{"compound": "orthorhombic LaY3As4", "space_group": "Cmmm, no. 65", "system": "neutral Y-site vacancy (site 1 of 2), 48-atom cell, from the pure elements", "method": "DFT (r2SCAN)", "formation enthalpy [eV]": 7.08}
{"compound": "MnCo2InN", "space_group": "P2/m", "method": "DFT (r2SCAN)", "remark": "not the ground state", "density of states within about 0.4 eV of the Fermi energy [states/eV per atom]": 0.474, "DOS spin polarization near E_F [%]": -49.80, "largest local magnetic moment (spin contribution) [μ_B]": 3.081}
{"compound": "Pb3ZnSTe3", "space_group": "Amm2", "method": "GAM", "remark": "doubtful: it relaxed to a cell whose proportions differ from the given one's by over 8%", "effective mass of electrons [m_e]": 0.25}
{"compound": "AuAg3", "space_group": "I4/mmm", "system": "neutral Ag vacancy (site 2 of 2), 32-atom cell", "method": "hybrid DFT (HSE06)", "remark": "doubtful", "density of states within about 0.4 eV of the Fermi energy [states/eV per atom]": 0.228}
{"compound": "triclinic ordered HfS0.75Se0.75Te0.5", "space_group": "P1, no. 1", "system": "neutral Se-on-S antisite (site 1 of 3), 24-atom cell", "method": "r²SCAN+D3(BJ)", "mean outward relaxation of the nearest neighbours around the defect [angstrom]": 0.027, "maximum host-atom displacement [angstrom]": 0.048}
{"compound": "Ca2W2N5", "space_group": "C2/m", "system": "(001) surface, 11.4 Å film", "method": "DFT (r2SCAN)", "⟨d_NN⟩ [angstrom]": 1.978, "film thickness (nucleus to nucleus) [angstrom]": 10.27, "smallest interatomic separation [angstrom]": 1.762}
{"compound": "orthorhombic In7As5Sb2", "space_group": "Immm, no. 71", "system": "neutral Sb-site vacancy, 28-atom cell", "method": "hybrid DFT (HSE06)", "density of states within about 0.4 eV of the Fermi energy [states/eV per atom]": 0.338}
{"compound": "triclinic Li4SnPbI8", "space_group": "P-1, no. 2", "method": "DFT (r2SCAN)", "effective mass of electrons [m_e]": 0.31}
{"compound": "(100)-oriented tetragonal Sr6MgAg surface", "space_group": "I4/mmm, no. 139", "system": "5.7 Å film", "method": "DFT (PBEsol)", "γ_surf [J m-2]": 0.42}
{"compound": "La6RhP2S3", "space_group": "C2/m", "method": "DFT (PBEsol)", "density of states within about 0.4 eV of the Fermi energy [states/eV per atom]": 0.460}
{"compound": "(110)-oriented cubic MgHfCuZn surface", "space_group": "F-43m, no. 216", "system": "9.0 Å film", "method": "mBEEF", "vacuum work function [eV]": 4.30}
{"compound": "(010)-oriented monoclinic Ca2ScOsO6 surface", "space_group": "P2_1/c, no. 14", "system": "5.6 Å film", "method": "DFT (r2SCAN)", "remark": "not the ground state", "largest local magnetic moment (spin contribution) [μ_B]": 1.389}